{"formula": "a-In₂O₃", "case": "In atom (bonded to 6 O; 3.74 Å from the defect) at an O vacancy (charge +2; the missing O was bonded to 3 In; nearest metals In at 2.1 Å, In at 2.2 Å, In at 2.4 Å, In at 2.8 Å and In at 3.3 Å)", "xc": "HSE06 on r2SCAN geometries", "remark": "such values missed their lab check, which had only other elements; a learned potential made the glass; the sign means little, as η is near 1", "indium-115 quadrupolar coupling C_Q [MHz]": 144}
{"formula": "(CH₃)₂NNH₂ on Me-amd-precovered Rh(111) (2.5 Me-amd/nm²)", "case": "1.57 nm² cell, Me-amd: N,N'-dimethylacetamidinate", "xc": "r2SCAN+rVV10//rev-vdW-DF2", "remark": "the same calculation in rev-vdW-DF2 missed its lab check on clean surfaces; the slab's lower magnetic state isn't used", "adsorption energy E_ads (negative = bound) [eV]": -1.34}
{"formula": "α-Al₂O₃", "case": "calcium–hydrogen complex (Ca_Al–Hᵢ), charge +1, spin 1/2, about C1 symmetry, nucleus: Al with 6 O at 1.79 to 2.03 Å, 2.01 Å from the atom with the most spin", "xc": "r2SCAN on HSE06 geometries", "²⁷Al quadrupolar coupling constant [MHz]": 4.88, "local spin population from Voronoi analysis [electrons]": -0.006}
{"formula": "amorphous Ga-Zn-O with Ga:Zn = 5:1", "case": "Ga atom (neighbours O at 1.86, 1.89 and 1.95 Å; nearest metal Ga at 3.07 Å; 1.87 Å from the defect) with the most spin in its sphere at an O vacancy (charge +1; the missing O was bonded to 3 Ga; nearest metals Ga at 1.9 Å, Ga at 2.1 Å, Ga at 2.9 Å, Ga at 3.0 Å and Zn at 3.5 Å)", "xc": "HSE06 on r2SCAN geometries", "remark": "a learned potential made the glass; this form is never the stable one in HSE06", "s contribution to the local spin moment in the PAW sphere [electrons]": 0.141, "l = 1 projected spin population in the atom's PAW augmentation sphere [electrons]": 0.113, "net spin of d character in the atom's projector augmented-wave sphere [electrons]": 0.006}
{"formula": "AlN(10-10), with one NH2 on each top Al and one H on each top N", "case": "reaction N-AlMe(OiPr)* + NH2 → N-Al(OiPr)(CH2)* + NH3 (hydrogen abstraction by a radical; following N-H* + AlMe2(OiPr) → N-AlMe(OiPr)* + CH4; the grafted Al is bonded to one N and one NH2 of the surface), 0.93 nm² cell", "xc": "transition-state theory on r2SCAN+rVV10", "remark": "not checked against measurements", "lg(k/s⁻¹) for passage over the barrier from the adsorbed state at 100 °C": 9.8}
{"formula": "zincite (ZnO)", "case": "chromium at the zinc position (Cr_Zn), charge state +1, 3 unpaired electrons, free-carrier scattering neglected, defect concentration 1 × 10²⁰ cm⁻³, directionally averaged", "xc": "HSE06 (partly with r2SCAN force constants) + T-matrix and Boltzmann transport", "remark": "the same calculation in r2SCAN missed its lab check on dopants that give free carriers; the defect's scattering is probably a little low; leaves out scattering by the defect's spin or reorientation", "lattice thermal conductivity reduction at 300 K [%]": 30, "additional thermal resistivity at 300 K [m K/kW]": 8.0}
{"formula": "cubic Au", "sg": "Fm3̄m", "case": "vacancy-mediated potassium diffusion, substitutional on the Au site, paired with V_Au", "xc": "PBEsol on r2SCAN geometries", "remark": "not checked against measurements", "migration energy for three-dimensional diffusion [eV]": 0.59, "highest saddle-point energy for solute jumps, relative to the most stable solute–vacancy pair [eV]": 0.59, "solute–vacancy binding enthalpy at 0 K (positive when the pair is bound) [eV]": 0.37}
{"formula": "Si₄O₅N₂ (amorphous)", "case": "reaction Si-N + H2 → Si-H + H-N of one molecule with one Si-N bond, N bound to 3 Si is displaced from Si with 2 O and 2 N ligands, at a single representative 1.73 Å bond forming Si–N–Si angles of 131° and 131°", "xc": "PBE0-D3(BJ) on r2SCAN+rVV10 geometries", "remark": "a learned potential made the glass; the attacked bond doesn't fully break", "calculated HOMO–LUMO gap of the product cell at Γ [eV]": 5.84}
{"formula": "Co diffusion along the Σ17 (410)[001] symmetric tilt grain boundary in fcc Cu", "xc": "DFT (r2SCAN)", "remark": "this method missed its lab check; may depend on the cell's width", "activation energy in the easiest direction minus the bulk value [eV]": -1.31, "difference between grain-boundary and bulk activation energies plus segregation energy (lowest-barrier direction) [eV]": -1.43}
{"formula": "β-Si₃N₄", "case": "cadmium at the silicon position (Cd_Si), charge 0, spin 1, about Cs symmetry, nucleus: N with 2 Si at 1.71 Å and 1 Cd at 2.13 Å, 3.22 Å from the atom with the most spin", "xc": "hybrid DFT (HSE06)", "¹⁴N isotropic hyperfine coupling constant [MHz]": 11.1, "¹⁴N dipolar HFCC A_dip (A∥ = A_iso + 2A_dip) [MHz]": 16.4, "quadrupolar coupling constant C_Q for nitrogen-14 [MHz]": 4.31, "asymmetry parameter η": 0.59, "local spin population from Voronoi analysis [electrons]": 0.669, "atomic s spin population ρ_s (PAW sphere) [electrons]": 0.016}
{"formula": "MgZnO₂ (Pmc21) with 6.25% of the Mg sites occupied by Hf (1.3×10²¹ cm⁻³)", "case": "ordered alloy, periodically repeated neutral dopants, lattice constants fixed at the undoped r2SCAN values, no SOC", "xc": "HSE06 on r2SCAN geometries", "remark": "this method missed its lab check", "calculated change in E_g with doping (host-like valence edge to host-like conduction edge) [eV]": -0.308}
{"formula": "gaseous Zr(NMe2)3(OSiH3)", "case": "name: tris(dimethylamido)(siloxo)zirconium", "xc": "PBE0-D3(BJ)//ωB97X-D3(BJ)", "remark": "not checked against measurements; the ion is at best metastable", "EA_ad [eV]": -0.27, "vertical detachment energy (VDE) of the anion [eV]": 0.73}
{"formula": "MgO", "sg": "Fm-3m", "case": "B on Mg's site next to a vacancy of Mg, charge 0, spin 1/2, about Cs symmetry, nucleus: O with 6 Mg at 2.08 to 2.14 Å, 2.93 Å from the atom with the most spin, mean of 2 alike", "xc": "hybrid DFT (HSE06)", "remark": "HSE06, which gave the structure, may spread the hole too far", "local p-channel spin population (PAW-sphere projection) [electrons]": 0.025}
{"formula": "fluorine-passivated Si(100)-2×1 surface with one fluorine atom on each dimer atom", "case": "etch step (*Si)2(*SiF)SiF → the surface without it + SiF2(g) (SiF2 leaving, with its neighbour's F; doped with P; P in place of a subsurface Si, two bonds from the site), periodic slab with a lateral area of 1.18 nm²", "xc": "r2SCAN+rVV10", "remark": "not checked against measurements; a state is metallic, and so sensitive to the k-mesh", "reaction energy (to the separated products, at the best site found) [eV]": 4.27}
{"formula": "the reaction Mo(CH2CHCH2)Cp(CO)2* + H* → MoCp(CO)2* + CH3CHCH2* on Mo(321) precovered with 10.8 H per nm²", "case": "1.67 nm² cell", "xc": "harmonic transition-state theory on rev-vdW-DF2", "remark": "this method missed its lab check on clean surfaces' barriers; an adsorbate's ring lies on the surface, and has nearly left its metal; the barrier may be too low, as DFT didn't follow the whole path; may be too fast, as any rise to the separated fragments isn't counted", "200 °C forward rate constant per site at unit coverages, log10(k/s⁻¹)": 2.8, "300 °C forward rate constant per site at unit coverages, log10(k/s⁻¹)": 4.8, "400 °C forward rate constant per site at unit coverages, log10(k/s⁻¹)": 6.2}
{"formula": "P substituting for Si near the interface between SiO₂ and Si(001)", "case": "7.8 Å on the silicon side of interface no. 1", "xc": "TASK", "remark": "one site in one model; shallow levels aren't counted", "stable charge state throughout the Si band gap [e]": 1}
{"formula": "lone Co adatom on the Sb-alloyed Ru(0001) surface, with Sb in 25% of top-layer sites", "xc": "transition-state theory on RPBE with PBEsol's prefactor", "remark": "not checked against measurements; the added element's arrangement is assumed", "adatom hop rate per path along the easy diffusion direction at 25 °C [s⁻¹]": 88, "adatom hop rate per path along the easy diffusion direction at 100 °C [s⁻¹]": 11000, "adatom hop rate per path along the easy diffusion direction at 250 °C [s⁻¹]": 2.8e+06, "adatom hop rate per path along the easy diffusion direction at 400 °C [s⁻¹]": 6.1e+07}
{"formula": "aluminum fluoride AlF₃", "case": "aluminum recoil atom, α-AlF₃, 6 F neighbours, 176-atom supercell at 0 K, PKA direction [-0.28 1 -0.72 -0.28], 24° from the closest bond direction, impact parameter 0.8 Å with the F atom 1.6 Å ahead", "xc": "r2SCAN molecular dynamics", "maximum kinetic energy of any atom other than the PKA at a recoil energy of 42.8 eV [eV]": 13.8, "maximum kinetic energy of any atom other than the PKA at a recoil energy of 51.4 eV [eV]": 16.1, "maximum kinetic energy of any atom other than the PKA at a recoil energy of 61.6 eV [eV]": 18.5, "maximum kinetic energy of any atom other than the PKA at a recoil energy of 67.5 eV [eV]": 19.9, "maximum kinetic energy of any atom other than the PKA at a recoil energy of 74 eV [eV]": 21.1}
{"formula": "the gas-phase ion-pair formation e⁻ + NbPhF4 → NbPhF3⁺ + F⁻ + e⁻", "xc": "ωB97M-V//ωB97X-D3(BJ)", "remark": "not checked against measurements", "E_th (thermochemical, 0 K) [eV]": 9.14}
{"formula": "a-Ga-Sn-Zn-O (Ga:Sn:Zn = 1:2:4) containing an H_i defect", "case": "q = +1, hydroxyl with O–Sn = 2.00 Å and O–Zn = 2.07 Å, next O at 1.75 Å from H", "xc": "DFT (r2SCAN)", "remark": "a learned potential made the glass; this method's wavenumbers just missed their lab check", "harmonic O-H stretching frequency [cm⁻¹]": 3188, "R_O-H [angstrom]": 0.991, "Q_B(H) [e]": 0.62}
{"formula": "Hacac adsorbed on Al/Cu-terminated η2-CuAl(001) (axes b < c < a)", "case": "Hacac: acetylacetone (enol)", "xc": "RPBE//rev-vdW-DF2", "remark": "the same calculation in rev-vdW-DF2 missed its lab check", "adsorption energy E_ads (negative = bound) [eV]": -1.05, "formation energy taking CH₄(g), H₂O(g) and H₂(g) as reference states [eV]": 5.07}
{"formula": "free-standing (0001) film of 6 cation layers cut from hexagonal (P-3m1) La₂O₃", "case": "p(2×2), bare surfaces, 1 Sc_La per 53 Å² cell in the first subsurface cation layer, hkl on a = 3.9, b = 3.9, c = 6.1 Å", "xc": "r2SCAN on r2SCAN+rVV10 geometries", "remark": "the same calculation in r2SCAN+rVV10 missed its lab check", "dopant segregation energy referenced to the mid-film site, negative when segregation is favored [eV per Sc]": -0.107}
{"formula": "3C polytype of SiC (F-43m) with vanadium substituting for 6.25% of the silicon at a dopant density of 3.0×10²¹ cm⁻³", "case": "non-SOC calculation, ordered array of charge-neutral dopants, undoped r2SCAN cell parameters, dopant point group -42m", "xc": "LAK on r2SCAN geometries", "remark": "not checked against measurements; another form is close in energy, and other methods may prefer it", "V share of the CB edge [%]": 16, "conduction band edge spin splitting (minority minus majority) [eV]": 0.050}
{"formula": "transition state of the gas-phase ligand exchange Rh(acac)(cod) + AlI3 → Rh(cod)I + Al(acac)I2", "case": "singlet path, step 1 of 2; acac: acetylacetonate, cod: 1,5-cyclooctadiene", "xc": "ωB97X-D3(BJ)", "Al-O internuclear distance for the bond formed in going from reactants to products [angstrom]": 2.05, "Al-O Mayer bond order (bond formed by the reaction)": 0.53}
{"formula": "a-InGaZnO (In:Ga:Zn = 1:1:4)", "case": "Zn atom (neighbours O at 1.88, 1.92, 1.97 and 2.10 Å; nearest metal Zn at 2.70 Å; 6.42 Å from the defect) at an O vacancy holding one H (charge 0; as H on metal; the missing O was bonded to 1 In and 2 Zn; nearest metals Zn at 1.6 Å, In at 2.1 Å, In at 2.5 Å, Ga at 3.0 Å and Zn at 3.0 Å)", "xc": "LAK on r2SCAN geometries", "remark": "a learned potential made the glass; this form is never the stable one in HSE06", "s contribution to the local spin moment in the PAW sphere [electrons]": 0.001, "l = 1 projected spin population in the atom's PAW augmentation sphere [electrons]": 0.002, "net spin of d character in the atom's projector augmented-wave sphere [electrons]": 0.002}
{"formula": "amorphous In-Zn oxide (In:Zn = 5:1)", "case": "O atom (neighbours In at 2.10 Å (which has 5 O), In at 2.14 Å (5 O), In at 2.19 Å (5 O); 3.18 Å from the defect) at an O vacancy (charge +2; the missing O was bonded to 3 In; nearest metals In at 2.3 Å, In at 2.5 Å, In at 3.2 Å, In at 3.6 Å and In at 3.7 Å), 1 eV broadening, energy scale calibrated to ZnO's measured peak", "xc": "r2SCAN with half a core hole", "remark": "such values missed their lab check; a learned potential made the glass; includes a lasting rearrangement of the glass", "X-ray absorption peak energy E_p (O K edge, 5th of 5 peaks) [eV]": 545.2}
{"formula": "Al diffusion along the coincidence interface of Rh(111) with Ti-terminated TiN(111)", "case": "matched at 16:13 surface cells, rotated by 13.9°, TiN strained by -0.4% and -0.4%", "xc": "RPBE", "remark": "the same calculation in r2SCAN missed its lab check; an idealized interface; metastable, as the host can rebuild around the defect", "Q ∥ [1̄01] (incl. any defect formation) [eV]": 2.95, "Q ∥ [12̄1] (incl. any defect formation) [eV]": 2.95, "activation energy in the easiest direction minus the bulk value [eV]": -0.25, "difference between grain-boundary and bulk activation energies plus segregation energy (lowest-barrier direction) [eV]": -0.26}
{"formula": "gas-phase silylation Ti(CH3)2Cp2 + SiH4 → Ti(SiH3)(CH3)Cp2 + CH4", "xc": "transition-state theory with Eckart tunneling on r2SCAN-D4//ωB97X-D3(BJ)", "remark": "not checked against measurements", "log10 of the high-pressure-limit rate constant (cm³ molecule⁻¹ s⁻¹) at 100 °C": -29.4, "log10 of the high-pressure-limit rate constant (cm³ molecule⁻¹ s⁻¹) at 200 °C": -26.3, "log10 of the high-pressure-limit rate constant (cm³ molecule⁻¹ s⁻¹) at 300 °C": -24.3, "log10 of the high-pressure-limit rate constant (cm³ molecule⁻¹ s⁻¹) at 400 °C": -22.8}
{"formula": "CuAu-I Ga₀.₅Al₀.₅As", "case": "strontium at the aluminum position (Sr_Al), chemically ordered alloy", "xc": "DD-RSH-CAM", "Sr–As nearest-neighbour bond length for charge +1 [angstrom]": 2.92, "Sr off-site displacement, q = +1 [angstrom]": 0.84, "Sr–As nearest-neighbour bond length for charge 0 [angstrom]": 2.83, "Sr off-site displacement, q = 0 [angstrom]": 0.71, "Sr–As nearest-neighbour bond length for charge -1 [angstrom]": 2.88, "Sr off-site displacement, q = -1 [angstrom]": 0.61}
{"formula": "Ti", "sg": "P63/mmc", "case": "He migration by the interstitial mechanism, at the highest saddle for diffusion within the (001) plane, He next to 3 Ti", "xc": "DFT (r2SCAN)", "remark": "rough, from a coarse k-mesh", "trace of the relaxation volume tensor [Å^3]": 8.8}
{"formula": "a-InGaZnO (In:Ga:Zn = 4:1:1)", "case": "In atom (bonded to 5 O at 2.02 to 2.23 Å), defect-free, melt-quenched sample 6", "xc": "LAK on r2SCAN geometries", "remark": "such values missed their lab check, which had only other elements; a learned potential made the glass; the sign means little, as η is near 1", "indium-115 quadrupolar coupling C_Q [MHz]": -163}
{"formula": "Co substituting for Cu at the coincidence interface of Al-terminated θ-CuAl2(001) with Ti(0001)", "case": "one impurity atom per 1.08 nm², near-coincidence match of 3:15 surface cells, in-plane rotation 15°, misfit accommodated by straining the titanium 0.1% and -3.6%", "xc": "DFT (r2SCAN)", "remark": "not checked against measurements; an idealized interface, with no sites tried inside the Ti; the partner has distorted; the host has moments that may be an artifact; the interface was relaxed in a higher electronic state; the conductor would break within itself first; the fracture surfaces are metastable", "free-surface segregation energy (substitutional, bulk CuAl₂ reference, solute on the CuAl₂ fracture face, negative = binding) [eV]": -0.19}